## dimerized Si(100)-(2×1) surface saturated with one H atom per dimer atom, reaction Si-H* + SiMe3(NMe2) → Si-SiMe3* + HNMe2 (SiMe3(NMe2) = (dimethylamino)trimethylsilane), 1.18 nm² supercell
HSE06-D3(BJ)//r2SCAN+rVV10 results
remark: not checked against measurements
reaction energy from the separated reactants to the adsorbed products: -0.49 eV
net reaction energy with reactants and products at infinite separation: -0.16 eV
byproduct desorption energy, E$_{des}$: 0.33 eV

## single Ir adatom at a type-A step edge (square microfacet) of Cu(111)
transition-state theory on RPBE with r2SCAN+rVV10's prefactor results
remark: the same calculation in r2SCAN+rVV10 missed its lab check on barriers; the adatom is metastable, as it's lower once it enters or rearranges the surface
per-path rate constant for adatom hopping on the terrace at 25 °C: 7.3e+09 s⁻¹
per-path rate constant for adatom hopping on the terrace at 100 °C: 2.3e+10 s⁻¹
per-path rate constant for adatom hopping on the terrace at 250 °C: 8.2e+10 s⁻¹

## β-silicon nitride, Mn dopant on a Si site, ground-state structure at each charge state q
hybrid DFT (HSE06) results
remark: the supercell may bias an open shell's anisotropy; not checked against measurements
change in charged-state formation energy at E$_{F}$ = VBM, q = -2, hydrostatic ΔV/V = -1.5%: 284 meV
change in charged-state formation energy at E$_{F}$ = VBM, q = -2, hydrostatic ΔV/V = +1.5%: -284 meV
change in defect formation energy at -2% biaxial strain in the (001) plane for charge state -2, with the Fermi level at the VBM: 476 meV
change in defect formation energy at +2% biaxial strain in the (001) plane for charge state -2, with the Fermi level at the VBM: -551 meV
formation enthalpy change of the defect in charge state -2 with uniaxial loading along [100] to -1% strain, preferred orientation, Fermi energy at the valence-band edge: 16 meV
formation enthalpy change of the defect in charge state -2 with uniaxial loading along [100] to +1% strain, preferred orientation, Fermi energy at the valence-band edge: -118 meV

## gas-phase dissociative ionization e⁻ + Hf(NH2)2(NMe2) → Hf(NH2)2 + NMe2⁺ + 2 e⁻
CCSD(T)//ωB97X-D3(BJ) results
remark: not checked against measurements; the spin-orbit correction may lower a closed shell slightly too much; a ground state's spin is unsure; the ion is taken intact, though it has a lower isomer
thermochemical onset at 0 K: 12.68 eV

## amorphous InGaZnO4 (cooled at 3 K/ps), O atom (bonded to 1 In, 1 Ga and 2 Zn; 3.35 Å from the defect) at interstitial H (charge -1; as a hydroxyl; nearest metals Ga at 2.4 Å, Ga at 2.5 Å, Zn at 2.5 Å, Ga at 2.6 Å and In at 2.7 Å)
DFT (r2SCAN) results
remark: such values missed their lab check; a learned potential made the glass; metals trap two of the electrons, and in HSE06 such forms are almost never as stable as charge +1; includes a lasting rearrangement of the glass; the sign means little, as η is near 1
NQCC C_Q for ¹⁷O: -2.23 MHz
asymmetry parameter η of the electric field gradient tensor: 0.92

## cleavage of hydrogen from surface-bound CH$_{3}$CH$_{2}$CHC, with CH$_{3}$CHCHC and H both staying adsorbed, on Mo$_{3}$Si(110) terminated by silicon
r2SCAN+rVV10//rev-vdW-DF2 results
remark: the same calculation in rev-vdW-DF2 missed its lab check
reaction barrier measured from the adsorbed reactant: 1.07 eV

## rutile-structured TiO$_{2}$ with Mg-for-Ti and F-for-O substitutions (1 and 2, respectively, per 16-f.u. supercell), lowest-energy config. found, stress = 0, SG C2/m, ideal rutile axes a ≤ b
PBEsol on r2SCAN+rVV10 geometries results
remark: this method missed its lab check
ε$_{∞}$,aa: 6.61
ε$_{∞}$ along b: 6.61
clamped-ion dielectric constant in the c direction: 8.02

## fragmentation of surface-bound SiH$_{2}$OH into surface-bound SiH$_{2}$ and OH on the silicon-terminated (10-11) face of MoSi$_{2}$ in its hexagonal form
harmonic transition-state theory on RPBE//rev-vdW-DF2 results
remark: the surface itself rearranges
log10 k$_{f}$(200 °C) in s⁻¹: 12.9
log10 k$_{f}$(300 °C) in s⁻¹: 13.0
log10 k$_{f}$(400 °C) in s⁻¹: 13.1